{"compound": "triclinic W₁₉La₂O₅₇", "space_group": "P1̄", "method": "r²SCAN", "calculated band gap [eV]": 0.00}
{"compound": "monoclinic CdHg₂Te₃", "space_group": "Cc", "system": "point defect Cᵢ", "method": "r²SCAN+rVV10, against HSE06's band edges", "depth of the donor charge transition level from the CBM [eV]": 0.05, "depth of the deepest CTL from the closest band edge [eV]": 0.05}
{"compound": "RhInO₃ perovskite", "method": "r²SCAN", "heat of formation [eV/atom]": -1.33}
{"compound": "triclinic Li₂C₂O₂N₈·4H₂O", "space_group": "P1̄", "method": "r²SCAN+D4", "calculated Eg (direct) [eV]": 3.72}